Calculated properties

r2SCAN molecular dynamics run on hydroxylated monoclinic HfO2(001), with 7.6 bridging OH per nm², then modified (added HF: 0.9 per nm²), recoil ejection of HfF from the surface, kick along the outward normal to the group HfF as a whole, which has 6 Hf-O bonds to the surface and whose Hf lies 1.90 Å below the highest atom, 1.06 nm² cell at 0 K, one trajectory after a recoil of 18.02 eV (remark: may be off, as the trajectory didn't conserve energy well) finished: potential energy change ΔV at 276.21 fs along the trajectory = 11.40 eV
r2SCAN molecular dynamics run on HCl-treated α-cristobalite SiO2(101), 4.9 single silanols and 4.9 added HCl per nm², one impact of a neutral 25 eV Ar atom, incident along the normal, on a line that passes 1.69 Å from H 0.7 Å above the top and 1.79 Å from O at the top, slab at 0 K, depths below the host's highest atom, negative above it (remark: one trajectory, not a mean) finished: potential energy change ΔV at 36.9 fs along the trajectory = 2.21 eV, potential energy change ΔV at 43.1 fs along the trajectory = 3.32 eV, potential energy change ΔV at 66.5 fs along the trajectory = 14.02 eV, potential energy change ΔV at 147.5 fs along the trajectory = 9.73 eV, potential energy change ΔV at 210.5 fs along the trajectory = 8.50 eV, potential energy change ΔV at 277.7 fs along the trajectory = 6.15 eV
r2SCAN molecular dynamics run on mixed H/Br-terminated Si(111) obtained by exchanging 5.2 H per nm² for Br on the fully H-capped top Si atoms, one impact of a neutral 25 eV Ar atom, incident along the normal, aimed at a point 0.1 Å from the highest Si atom, on a line that passes 0.11 Å from H 1.5 Å above the top and 0.10 Å from Si at the top, slab at 0 K, depths below the host's highest atom, negative above it (remark: one trajectory, not a mean) finished: potential energy change ΔV at 1.2 fs along the trajectory = -0.03 eV, potential energy change ΔV at 7.1 fs along the trajectory = 0.09 eV, potential energy change ΔV at 13 fs along the trajectory = 1.02 eV, potential energy change ΔV at 19 fs along the trajectory = 4.93 eV, potential energy change ΔV at 22.1 fs along the trajectory = 7.28 eV, potential energy change ΔV at 26.5 fs along the trajectory = 4.29 eV
r2SCAN molecular dynamics run on reconstructed bare β-Si3N4(0001), one impact of a neutral 50 eV Ar atom, incident at 75° from the normal, on a line that passes 1.55 Å from N 0.5 Å below the top and 1.64 Å from Si 0.9 Å below the top, slab at 0 K, depths below the host's highest atom, negative above it (remark: one trajectory, not a mean) finished: potential energy change ΔV at 0.8 fs along the trajectory = -0.01 eV, potential energy change ΔV at 5 fs along the trajectory = 0.00 eV, potential energy change ΔV at 9.2 fs along the trajectory = -0.01 eV, potential energy change ΔV at 13.4 fs along the trajectory = -0.03 eV, potential energy change ΔV at 17.6 fs along the trajectory = -0.05 eV, potential energy change ΔV at 21.7 fs along the trajectory = -0.03 eV
r2SCAN molecular dynamics run on initially adsorbate-free TiN(100) slab with H added at an areal density of 5.6 nm⁻², recoil ejection of TiH from the surface, kick along the outward normal to the group TiH as a whole, which has 4 Ti-N and 1 Ti-H bonds to the surface and whose Ti lies 2.19 Å below the highest atom, 0.71 nm² cell at 0 K, one trajectory after a recoil of 8.847 eV finished: potential energy change ΔV at 8.8 fs along the trajectory = 0.81 eV, potential energy change ΔV at 18.97 fs along the trajectory = 2.36 eV, potential energy change ΔV at 29.24 fs along the trajectory = 3.84 eV, potential energy change ΔV at 42.74 fs along the trajectory = 5.44 eV, potential energy change ΔV at 59.24 fs along the trajectory = 6.25 eV, potential energy change ΔV at 78.74 fs along the trajectory = 6.87 eV